1. reduced-density amorphous InGaZnO4 (ρ = 5.53 g cm⁻³), O atom (bonded to 1 In, 1 Ga and 2 Zn at 1.84 to 2.15 Å), defect-free, melt-quenched sample 3: LAK on r2SCAN geometries (remark: such values missed their lab check; a learned potential made the glass; the sign means little, as η is near 1) ¹⁷O quadrupolar coupling constant C_Q 2.55 MHz
2. amorphous In-Ga-Zn oxide (In:Ga:Zn = 1:1:2), O atom (neighbours Zn at 1.95 Å (which has 5 O), Zn at 1.96 Å (4 O), Zn at 2.07 Å (4 O), In at 2.20 Å (4 O); 3.38 Å from the defect) at an O vacancy (charge 0; the missing O was bonded to 2 In and 2 Zn; nearest metals Zn at 1.7 Å, In at 1.7 Å, In at 2.3 Å, Zn at 3.0 Å and Ga at 3.5 Å): LAK on r2SCAN geometries (remark: such values missed their lab check; a learned potential made the glass; the structure isn't a minimum in HSE06; the sign means little, as η is near 1) ¹⁷O quadrupolar coupling constant C_Q 0.88 MHz, EFG asymmetry parameter η 0.91
3. amorphous In-Zn oxide (In:Zn = 1:3), O atom (bonded to 2 In and 2 Zn at 2.02 to 2.30 Å), defect-free, quenched sample 4: r2SCAN with semicore states (remark: such values missed their lab check; a learned potential made the glass) ¹⁷O quadrupolar coupling constant C_Q 2.12 MHz
4. amorphous In-Ga oxide (In:Ga = 3:1), O atom (bonded to 2 In and 1 Ga at 1.82 to 2.13 Å), defect-free, quenched sample 3: r2SCAN with semicore states (remark: such values missed their lab check; a learned potential made the glass) ¹⁷O quadrupolar coupling constant C_Q -3.19 MHz
5. amorphous indium zinc oxide with an atomic In:Zn ratio of 1:1, O atom (bonded to 1 In and 3 Zn; 3.49 Å from the defect) at interstitial H (charge +1; as a hydroxyl; nearest metals Zn at 2.5 Å, In at 2.6 Å, In at 2.6 Å, Zn at 2.6 Å and Zn at 2.9 Å): r²SCAN (remark: such values missed their lab check; a learned potential made the glass; includes a lasting rearrangement of the glass) ¹⁷O quadrupolar coupling constant C_Q 3.39 MHz, EFG asymmetry parameter η 0.56
6. non-crystalline In–Ga–Zn oxide with [In]:[Ga]:[Zn] = 4:1:1, O atom (of a hydroxyl; neighbours In at 2.12 Å (which has 6 O), Zn at 2.13 Å (5 O), In at 2.31 Å (6 O); H at 0.973 Å; 0.97 Å from the defect) at interstitial H (charge -1; as a hydroxyl; nearest metals In at 2.5 Å, Zn at 2.6 Å, In at 2.7 Å, In at 2.7 Å and In at 3.0 Å): LAK on r2SCAN geometries (remark: such values missed their lab check; a learned potential made the glass; it may ionize in a larger cell; metals trap two of the electrons, and in HSE06 such forms are almost never as stable as charge +1) ¹⁷O quadrupolar coupling constant C_Q -6.03 MHz, EFG asymmetry parameter η 0.27
7. amorphous In2O3, O atom (bonded to 4 In; 3.25 Å from the defect) at an O vacancy (charge +2; the missing O was bonded to 3 In; nearest metals In at 2.5 Å, In at 2.7 Å, In at 2.8 Å, In at 2.9 Å and In at 3.6 Å): LAK on r2SCAN geometries (remark: such values missed their lab check; a learned potential made the glass) ¹⁷O quadrupolar coupling constant C_Q 4.04 MHz
8. non-crystalline In–Ga–Zn oxide with [In]:[Ga]:[Zn] = 1:3:2, O atom (bonded to 1 Ga and 3 Zn; to 1 Ga and 2 Zn without the defect; 2.68 Å from the defect) at an O vacancy (charge +2; the missing O was bonded to 3 Ga; nearest metals Ga at 1.7 Å, Ga at 1.9 Å, Zn at 3.1 Å, Zn at 3.3 Å and Ga at 3.4 Å): HSE06 on r2SCAN geometries (remark: such values missed their lab check; a learned potential made the glass; includes a lasting rearrangement of the glass) ¹⁷O quadrupolar coupling constant C_Q 3.74 MHz
9. non-crystalline In–Ga–Zn oxide with [In]:[Ga]:[Zn] = 3:1:2, O atom (bonded to 2 In and 2 Zn; 2.22 Å from the defect) at interstitial H (charge -1; as a hydroxyl; nearest metals Zn at 2.4 Å, Zn at 2.4 Å, In at 2.6 Å, In at 2.7 Å and In at 2.9 Å): HSE06 on r2SCAN geometries (remark: such values missed their lab check; a learned potential made the glass; the structure isn't a minimum in HSE06; it may ionize in a larger cell; metals trap two of the electrons, and in HSE06 such forms are almost never as stable as charge +1; includes a lasting rearrangement of the glass) ¹⁷O quadrupolar coupling constant C_Q -1.73 MHz
10. non-crystalline In–Ga–Zn oxide with [In]:[Ga]:[Zn] = 2:1:1, O atom (bonded to 4 In at 2.10 to 2.38 Å), defect-free, melt-quenched sample 1: r2SCAN with semicore states (remark: such values missed their lab check; a learned potential made the glass; the sign means little, as η is near 1) ¹⁷O quadrupolar coupling constant C_Q -1.44 MHz
11. amorphous In-Zn oxide (In:Zn = 1:5), O atom (bonded to 2 In and 2 Zn; 1.79 Å from the defect) at interstitial H (charge +1; as a hydroxyl; nearest metals Zn at 2.4 Å, In at 2.8 Å, Zn at 2.8 Å, Zn at 2.8 Å and In at 2.9 Å): HSE06 on r2SCAN geometries (remark: such values missed their lab check; a learned potential made the glass; includes a lasting rearrangement of the glass) ¹⁷O quadrupolar coupling constant C_Q 3.03 MHz
12. amorphous Ga-Zn oxide (Ga:Zn = 1:1), O atom (bonded to 1 Ga and 2 Zn; 3.49 Å from the defect) at interstitial H (charge +1; as a hydroxyl; nearest metals Zn at 2.3 Å, Zn at 2.4 Å, Zn at 2.5 Å, Zn at 2.8 Å and Zn at 3.2 Å): r²SCAN (remark: such values missed their lab check; a learned potential made the glass) ¹⁷O quadrupolar coupling constant C_Q -4.40 MHz, EFG asymmetry parameter η 0.72
13. non-crystalline In–Ga–Zn oxide with [In]:[Ga]:[Zn] = 1:3:6, O atom (bonded to 2 Ga and 1 Zn; 1.76 Å from the defect) at interstitial H (charge -1; as a hydroxyl; nearest metals Zn at 2.5 Å, Zn at 2.5 Å, Zn at 2.6 Å, Zn at 2.8 Å and Zn at 3.0 Å): HSE06 on r2SCAN geometries (remark: such values missed their lab check; a learned potential made the glass; it may ionize in a larger cell; metals trap two of the electrons, and in HSE06 such forms are almost never as stable as charge +1) ¹⁷O quadrupolar coupling constant C_Q 3.66 MHz
14. non-crystalline In–Ga–Zn oxide with [In]:[Ga]:[Zn] = 5:1:3, O atom (bonded to 3 In and 1 Zn; 3.24 Å from the defect) at interstitial H (charge -1; as a hydroxyl; nearest metals In at 2.5 Å, In at 2.6 Å, In at 2.6 Å, In at 2.7 Å and Zn at 3.4 Å): r²SCAN (remark: such values missed their lab check; a learned potential made the glass; it may ionize in a larger cell; metals trap two of the electrons, and in HSE06 such forms are almost never as stable as charge +1; includes a lasting rearrangement of the glass) ¹⁷O quadrupolar coupling constant C_Q -2.46 MHz, EFG asymmetry parameter η 0.33
15. amorphous In-Ga-Zn oxide (In:Ga:Zn = 1:1:4), O atom (bonded to 1 Ga and 3 Zn; 2.85 Å from the defect) at an O vacancy (charge +2; the missing O was bonded to 1 In and 3 Zn; nearest metals Zn at 2.0 Å, Zn at 2.3 Å, In at 2.4 Å, Zn at 2.6 Å and Zn at 3.3 Å): HSE06 on r2SCAN geometries (remark: such values missed their lab check; a learned potential made the glass) ¹⁷O quadrupolar coupling constant C_Q -2.50 MHz
16. amorphous In-Zn oxide (In:Zn = 2:1), O atom (bonded to 4 In at 2.12 to 2.40 Å), defect-free, quenched sample 2: r2SCAN with semicore states (remark: such values missed their lab check; a learned potential made the glass) ¹⁷O quadrupolar coupling constant C_Q 2.97 MHz
17. non-crystalline In–Ga–Zn oxide with [In]:[Ga]:[Zn] = 2:2:1, O atom (bonded to 1 In, 2 Ga and 1 Zn at 1.94 to 2.36 Å), defect-free, melt-quenched sample 4: r²SCAN (remark: such values missed their lab check; a learned potential made the glass) ¹⁷O quadrupolar coupling constant C_Q 3.64 MHz, EFG asymmetry parameter η 0.44
18. amorphous indium gallium oxide with an atomic In:Ga ratio of 1:5, O atom (bonded to 1 In and 2 Ga; 3.50 Å from the defect) at interstitial H (charge -1; as H on metal; nearest metals Ga at 1.6 Å, Ga at 2.0 Å, Ga at 2.4 Å, In at 3.1 Å and Ga at 3.2 Å): HSE06 on r2SCAN geometries (remark: such values missed their lab check; a learned potential made the glass; usually not the lowest form at this charge) ¹⁷O quadrupolar coupling constant C_Q 6.20 MHz
19. non-crystalline In–Ga–Zn oxide with [In]:[Ga]:[Zn] = 10:1:1, O atom (bonded to 4 In; 3.00 Å from the defect) at an O vacancy holding one H (charge +1; as H on metal; the missing O was bonded to 3 In; nearest metals In at 2.1 Å, In at 2.2 Å, In at 2.3 Å, In at 3.5 Å and In at 3.8 Å): r²SCAN (remark: such values missed their lab check; a learned potential made the glass) ¹⁷O quadrupolar coupling constant C_Q 1.86 MHz, EFG asymmetry parameter η 0.82
20. amorphous indium zinc oxide with an atomic In:Zn ratio of 5:1, O atom (bonded to 2 In and 2 Zn; 3.27 Å from the defect) at interstitial H (charge -1; as H on metal; nearest metals In at 1.9 Å, In at 2.0 Å, In at 2.2 Å, In at 3.2 Å and Zn at 3.3 Å): r²SCAN (remark: such values missed their lab check; a learned potential made the glass; usually not the lowest form at this charge) ¹⁷O quadrupolar coupling constant C_Q -4.16 MHz, EFG asymmetry parameter η 0.62
21. amorphous In-Ga-Zn oxide (In:Ga:Zn = 1:2:1), O atom (bonded to 2 In, 1 Ga and 1 Zn; 3.86 Å from the defect) at an O vacancy (charge +2; the missing O was bonded to 1 In and 2 Ga; nearest metals Ga at 2.0 Å, In at 2.4 Å, Ga at 2.6 Å, Zn at 2.6 Å and In at 3.2 Å): r²SCAN (remark: such values missed their lab check; a learned potential made the glass; includes a lasting rearrangement of the glass) ¹⁷O quadrupolar coupling constant C_Q -1.65 MHz, EFG asymmetry parameter η 0.82
22. amorphous Ga-Zn oxide (Ga:Zn = 1:5), O atom (bonded to 1 Ga and 3 Zn; 2.87 Å from the defect) at interstitial H (charge -1; as a hydroxyl; nearest metals Zn at 2.4 Å, Zn at 2.4 Å, Zn at 2.6 Å, Zn at 2.6 Å and Zn at 2.7 Å): LAK on r2SCAN geometries (remark: such values missed their lab check; a learned potential made the glass; metals trap two of the electrons, and in HSE06 such forms are almost never as stable as charge +1; includes a lasting rearrangement of the glass) ¹⁷O quadrupolar coupling constant C_Q -1.61 MHz
23. non-crystalline In–Ga–Zn oxide with [In]:[Ga]:[Zn] = 4:2:3, O atom (neighbours Ga at 1.93 Å (which has 4 O), Zn at 1.94 Å (3 O), Zn at 2.00 Å (4 O), Zn at 2.16 Å (4 O); 2.61 Å from the defect) at an O vacancy (charge +2; the missing O was bonded to 2 In and 2 Zn; nearest metals Zn at 2.3 Å, In at 2.5 Å, Zn at 2.6 Å, In at 3.1 Å and In at 3.3 Å): r²SCAN (remark: such values missed their lab check; a learned potential made the glass) ¹⁷O quadrupolar coupling constant C_Q 1.98 MHz, EFG asymmetry parameter η 0.52
24. amorphous indium gallium oxide with an atomic In:Ga ratio of 1:1, O atom (bonded to 4 In and 1 Ga at 2.19 to 2.36 Å), defect-free, melt-quenched sample 3: r2SCAN with semicore states (remark: such values missed their lab check; a learned potential made the glass) ¹⁷O quadrupolar coupling constant C_Q -1.84 MHz